Simulation summary

crystal, symmetry, case, theory, remark, result
Al7 Co2 Ni5, "P2/m, No. 10", -1.2% biaxial strain in the (010) plane, MEAM (force field), -, ΔE vs. the undeformed cell 2.429 meV per atom; average in-plane stress (σ_xx + σ_yy)/2 (tensile > 0) -2.669 GPa
SnSi3O8, Immm, "+3% biaxial strain in the (010) plane, other dimensions held", r²SCAN+D3(BJ)-ATM, -, ΔE vs. the undeformed cell 34.08 meV per atom; average in-plane stress (σ_xx + σ_yy)/2 (tensile > 0) 19.20 GPa
Al1 N8 Sc7, "C2/m, No. 12", +1.2% uniaxial strain along [100], DFT (PBEsol), -, ΔE vs. the undeformed cell 1.577 meV per atom; axial stress under uniaxial loading (tensile positive) 3.989 GPa
low quartz (silicon dioxide), -, "+2.25% biaxial strain in the (0001) plane, other dimensions held", PET-OMAD-S (machine-learned potential), -, ΔE vs. the undeformed cell 3.317 meV per atom; average in-plane stress (σ_xx + σ_yy)/2 (tensile > 0) 1.727 GPa
Cd4 Hg1 Se2 Te3, "Imm2, No. 44", -0.5% biaxial strain in the (100) plane, r2SCAN meta-GGA, -, ΔE vs. the undeformed cell 0.361 meV per atom; average in-plane stress (σ_xx + σ_yy)/2 (tensile > 0) -0.341 GPa
Ba3 O12 Sn4 Sr1, "Pmm2, No. 25", +1.2% uniaxial strain along [100], rigid-ion Morse (force field), doubtful, ΔE vs. the undeformed cell 1.426 meV per atom; axial stress under uniaxial loading (tensile positive) 2.728 GPa
Hg3 S8 Zn5, "P3m1, No. 156", +2% biaxial strain in the (0001) plane, AM05, -, ΔE vs. the undeformed cell 5.635 meV per atom; average in-plane stress (σ_xx + σ_yy)/2 (tensile > 0) 2.012 GPa
Ba1 O6 Sr1 Zr2, "Pmm2, No. 25", -2% uniaxial strain along [100], rigid-ion Morse (force field), doubtful, ΔE vs. the undeformed cell 7.164 meV per atom; axial stress under uniaxial loading (tensile positive) -8.175 GPa
TiNbMo2, Imm2, "+2.4% biaxial strain in the (001) plane, other dimensions held", PET-OMat-S (machine-learned potential), -, ΔE vs. the undeformed cell 23.04 meV per atom; average in-plane stress (σ_xx + σ_yy)/2 (tensile > 0) 8.797 GPa
Al1 I1 Mg1 Se2, "P2/m, No. 10", +1.8% shear strain between [001] and [010], TPSS, -, ΔE vs. the undeformed cell 0.291 meV per atom; shear stress τ 0.185 GPa
orthorhombic barium titanium oxide, -, +1% biaxial strain in the (001) plane, DFT (PBEsol), -, ΔE vs. the undeformed cell 2.477 meV per atom; average in-plane stress (σ_xx + σ_yy)/2 (tensile > 0) 3.373 GPa
As1 Ba1 F1 Zn1, "P4/nmm, No. 129", -1.6% uniaxial strain along [100], PET-OMAD-S+D3(BJ) (machine-learned potential), -, ΔE vs. the undeformed cell 1.511 meV per atom; axial stress under uniaxial loading (tensile positive) -1.515 GPa
Cr4 Mg1 Ni1 O8, "F-43m, No. 216", +3.6% biaxial strain in the (111) plane, DFT (PBEsol), -, ΔE vs. the undeformed cell 22.38 meV per atom; average in-plane stress (σ_xx + σ_yy)/2 (tensile > 0) 10.08 GPa
Co1 Pt1 Si2, "P21, No. 4", -2% biaxial strain in the (001) plane, MACE-MPA-0 (machine-learned potential), -, ΔE vs. the undeformed cell 2.318 meV per atom; average in-plane stress (σ_xx + σ_yy)/2 (tensile > 0) -1.419 GPa
Hf1 O8 Ti3, "C222, No. 21", "+2.25% uniaxial strain along [100], other dimensions held", GFN1-xTB (tight binding), -, ΔE vs. the undeformed cell 3.811 meV per atom; axial stress under uniaxial loading (tensile positive) 4.956 GPa
elpasolite dipotassium sodium aluminum hexafluoride, -, "+3% biaxial strain in the (110) plane, other dimensions held", revPBE+D3(BJ), -, ΔE vs. the undeformed cell 7.898 meV per atom; average in-plane stress (σ_xx + σ_yy)/2 (tensile > 0) 2.831 GPa
Li2 Nb1 O6 Ta1, "R3, No. 146", "+3% biaxial strain in the (0001) plane, other dimensions held", DFT (PBE), -, ΔE vs. the undeformed cell 12.88 meV per atom; average in-plane stress (σ_xx + σ_yy)/2 (tensile > 0) 6.116 GPa
Zn2SnSiO6, R3, +3% biaxial strain in the (0001) plane, MACE-MPA-0+D3(BJ) (machine-learned potential), -, ΔE vs. the undeformed cell 22.64 meV per atom; average in-plane stress (σ_xx + σ_yy)/2 (tensile > 0) 11.29 GPa
Mg1 O6 Zn5, "P-4m2, No. 115", -0.75% uniaxial strain along [100], PET-OMAD-S (machine-learned potential), -, ΔE vs. the undeformed cell 0.247 meV per atom; axial stress under uniaxial loading (tensile positive) -0.883 GPa
InAlN2, P3m1, "+1% uniaxial strain along [0001], other dimensions held", DFT-LDA, -, ΔE vs. the undeformed cell 1.372 meV per atom; axial stress under uniaxial loading (tensile positive) 3.509 GPa
ScIn2AlO6, R3, -1% uniaxial strain along [0001], MACE-MPA-0 (machine-learned potential), -, ΔE vs. the undeformed cell 0.699 meV per atom; axial stress under uniaxial loading (tensile positive) -1.919 GPa
Mg5 O6 Zn1, "Cmmm, No. 65", -0.5% biaxial strain in the (001) plane, rigid-ion Morse (force field), -, ΔE vs. the undeformed cell 0.495 meV per atom; average in-plane stress (σ_xx + σ_yy)/2 (tensile > 0) -1.702 GPa
Mo2 S3 Se1, "Pmn21, No. 31", "+3% biaxial strain in the (010) plane, other dimensions held", PBE+D3(BJ), -, ΔE vs. the undeformed cell 24.62 meV per atom; average in-plane stress (σ_xx + σ_yy)/2 (tensile > 0) 7.163 GPa
Bi4 Ge1 Te7, "P-3m1, No. 164", +3% biaxial strain in the (0001) plane, vdW-DF-cx, -, ΔE vs. the undeformed cell 12.22 meV per atom; average in-plane stress (σ_xx + σ_yy)/2 (tensile > 0) 1.808 GPa
C3 Ta1 W1 Zr1, "P-3m1, No. 164", -0.8% uniaxial strain along [1-100], PET-MAD-S 1.6 (machine-learned potential), -, ΔE vs. the undeformed cell 0.789 meV per atom; axial stress under uniaxial loading (tensile positive) -2.745 GPa
Al2 Bi3 In2 P1, "Pmm2, No. 25", +0.75% shear strain between [001] and [100], PET-MAD-S 1.6 (machine-learned potential), -, ΔE vs. the undeformed cell 0.125 meV per atom; shear stress τ 0.191 GPa
Cu7 Ni1, "Fm-3m, No. 225", -0.8% biaxial strain in the (001) plane, PET-OMat-S (machine-learned potential), -, ΔE vs. the undeformed cell 0.714 meV per atom; average in-plane stress (σ_xx + σ_yy)/2 (tensile > 0) -1.242 GPa
Ge3 Ni5 Pt3 Si5, "Pm, No. 6", +1.5% biaxial strain in the (001) plane, SevenNet-l3i5 (machine-learned potential), -, ΔE vs. the undeformed cell 2.947 meV per atom; average in-plane stress (σ_xx + σ_yy)/2 (tensile > 0) 2.253 GPa
Ge1 O8 Si1 Sn2, "P2/m, No. 10", "+4.5% biaxial strain in the (001) plane, other dimensions held", MACE-MPA-0 (machine-learned potential), -, ΔE vs. the undeformed cell 59.22 meV per atom; average in-plane stress (σ_xx + σ_yy)/2 (tensile > 0) 17.94 GPa
rock salt magnesium selenide, -, "+2.4% biaxial strain in the (111) plane, other dimensions held", PBE+D4, -, ΔE vs. the undeformed cell 11.30 meV per atom; average in-plane stress (σ_xx + σ_yy)/2 (tensile > 0) 3.454 GPa
C1 N1 Nb1 Ta1, "P4/mmm, No. 123", +1.2% biaxial strain in the (001) plane, MACE-MPA-0 (machine-learned potential), -, ΔE vs. the undeformed cell 7.133 meV per atom; average in-plane stress (σ_xx + σ_yy)/2 (tensile > 0) 8.372 GPa
kesterite copper zinc tin sulfide, -, +3% shear strain between [001] and [110], DFT (PBEsol), -, ΔE vs. the undeformed cell 2.392 meV per atom; shear stress τ 1.306 GPa